DFT results

Formula & Case & Theory & Remark & Ionization potential [eV] \\
\hline
NbReS$_2$Te$_2$ & sheet & GGA-PBEsol & doubtful & 4.40 \\
OPb & sheet, +1.2% uniaxial strain in its plane, at right angles to a shortest lattice vector & r²SCAN & - & 4.99 \\
GeSb$_2$Te$_4$ & sheet & rev-vdW-DF2 & doubtful & 4.48 \\
GaTe & sheet, +2% uniaxial strain in its plane, at right angles to a shortest lattice vector & PBEsol+D3(BJ) & - & 5.21 \\
Pt$_3$Se$_8$Sn & sheet & LDA & - & 5.80 \\
MoS$_2$Te$_2$W & sheet, +1.2% biaxial strain in its plane & rev-vdW-DF2 & - & 5.17 \\
Br$_2$Ti & sheet & HSE & - & 4.91 \\
ordered W$_{0.25}$Mo$_{0.75}$O$_3$ & sheet, +2% biaxial strain in its plane & HSE06@PBE & doubtful & 9.84 \\
AsScSe$_2$Te & sheet, on the lattice of ScSbSe2Te & GGA-PBEsol & doubtful & 4.97 \\
AsClMgZn & sheet & GGA-PBE & doubtful & 4.70 \\
As$_4$Br$_3$P$_3$ & sheet, +2.4% uniaxial strain along a shortest lattice vector, other dimensions held & GGA-PBEsol & doubtful & 5.41 \\
MoSe$_2$ & sheet, on the lattice of MoS2 & LDA & - & 5.41 \\
MoTe2 & sheet & MS2 & - & 5.01 \\
GaSeTeTl & sheet & HSE & doubtful & 4.84 \\
Cu2MoS4 & sheet & LDA & - & 5.90 \\
BrLi & sheet & HSE06@PBE & - & 8.15 \\
ordered W$_{0.5}$Mo$_{0.5}$O$_3$ & sheet & PBE+U & doubtful & 8.79 \\
As$_2$O$_3$ & sheet & GGA-PBEsol & - & 6.20 \\
Mo$_3$S$_4$Se$_2$ & sheet & LDA & doubtful & 6.21 \\
PtSSe & sheet, +2% biaxial strain in its plane & GGA-PBE & - & 5.87 \\
BiSbTe$_3$ & sheet, +1.5% uniaxial strain in its plane, at right angles to a shortest lattice vector & GGA-PBEsol & - & 5.18 \\
CuBr & sheet & GGA-PBEsol & - & 5.22 \\
HfSSe & sheet & GGA-PBE & - & 5.85 \\
As$_2$Te$_3$ & sheet & PBE+D3 & - & 4.81 \\